Compound & Case & Theory & Remark & Result \\
\hline
structurally distorted (100)-oriented cubic TaN with a bare surface & surface N atom (bonded to 4 Ta, and to Si of the adsorbate; 0.3 Å above the adsorbate-free surface's top heavy atom) beside intact adsorbed SiMe2(NMe2)2, θ = 0.65 nm⁻² & PBEsol ΔSCF on r²SCAN+rVV10 geometries & its lab check passed, but had no case like this; the thin slab distorts; the surface is metastable, as it has a lower form; partly dissociated, with a bond stretched by over 18%; the slab is probably too thin, so it may be 0.4 eV off & N 1s XPS peak position on a Fermi-referenced binding-energy scale calibrated with one measured line 398.27 eV; N 1s BE shift from the substrate signal -0.37 eV \\
clean Ru(0001) surface & reaction HexSH → C6H13S* + H* (by C-H scission; HexSH = hexanethiol), 1.01 nm² surface unit cell & r²SCAN+rVV10 & - & q$_{Bader}$ of the reacting Ru atom at the transition state 0.06 e; q$_{Bader}$ of the reacting C atom at the transition state -0.22 e; q$_{Bader}$ of the reacting H atom at the transition state 0.00 e \\
(0001)-oriented AlN whose top aluminum layer is 75% NH$_{2}$-capped and 25% NH$_{3}$-capped & etch step *Al + *NH2 + HI(g) → *Al-I + NH3(g) (HI turning NH2 into NH3), 1.00 nm² supercell & r²SCAN+rVV10 & other bonds change too; the polar slab has an unscreened field & outward dipole difference per cell, μ$_{final}$ − μ$_{initial}$, between the surfaces after and before the step, with any gaseous product desorbed -0.40 e Å \\
hydroxylated monoclinic HfO2(001), with 7.6 bridging OH per nm² & band of the rock of CH3 bonded to Si (the highest in wavenumber of 3 such; 3 modes per cell) at the reacting site after the step O-H* + SiMe3(NMe2) → O-SiMe3* + HNMe2, 1.1 nm² cell & PBEsol & not checked against measurements; the product may have lower forms & IR intensity per cell with the field normal to the surface 14 km/mol \\
α-Al$_{2}$O$_{3}$(0001) bearing 15.3 bridging OH groups per nm², after uptake of 2.9 HF per nm² & removal of one surface atom as AlF3(g), surface unit cell of 1.37 nm² & HSE06//r²SCAN+rVV10 & not checked against measurements; a rebuilt layer, which a real surface needn't reach; an upper bound & ΔE$_{rem}$ (minimum over sites found, any ligands supplied by the surface) 6.96 eV \\
wurtzite GaN with La on 41.7% of the cation sites & stress-free, one quasi-random Ga28La20N48 cell & r²SCAN+rVV10 & not checked against measurements & electromechanical coupling coefficient k_t² 4.4 % \\
amorphous TiO2 with 4.1 OH per nm² & reaction [C5H13O2Si]* + Ru(tmm)(CO)3 → [C5H13O2Si]Ru(tmm)(CO)2* + CO (Ru(tmm)(CO)3 = tricarbonyl(trimethylenemethane)ruthenium) at a full inhibitor layer of trimethoxy(propyl)silane (bound by Si(nPr)(OMe)3 + H* → SiC5H13O2* + CH4O; 2.0 per nm²), 1.46 nm² cell, gas at 10 Pa & transition-state theory on ωB97M-V//r²SCAN+rVV10 & not checked against measurements; an unconfirmed saddle; one patch of a glass that a learned potential made; with estimated vibrations & log10 of the net rate per site in s⁻¹ at 150 °C, for this reaction in the absence of competing ones -11.8; log10 of the net rate per site in s⁻¹ at 250 °C, for this reaction in the absence of competing ones -9.7; log10 of the net rate per site in s⁻¹ at 350 °C, for this reaction in the absence of competing ones -8.3 \\
the reaction HCOOH* → HCOO* + H* on Rh(211) & - & rev-vdW-DF2 & this method missed its lab check & forward activation barrier from the adsorbed reactant 0.37 eV; E$_{TS}$ relative to the gas-phase reactant -0.63 eV \\